Relaxed structures from a DFT study of the gas-phase protolysis In(CH3)3 + PH3 → In(CH3)2(PH2) + CH4

They can include metastable forms and fragments. Learned potentials proposed many of the starting structures.

A free molecule (2 C, 8 H, 1 In and 1 P atoms, singlet), relaxed in ωB97X-D3(BJ):
12
pbc="F F F"
In -0.048 0.027 -0.19
C -1.622 -0.985 0.864
H -1.979 -1.869 0.317
H -1.273 -1.303 1.859
H -2.473 -0.302 1.017
C 0.958 1.736 0.632
H 1.48 1.456 1.561
H 0.23 2.522 0.889
H 1.694 2.154 -0.069
P 0.553 -0.736 -2.467
H 0.53 -2.116 -2.137
H 1.951 -0.585 -2.276
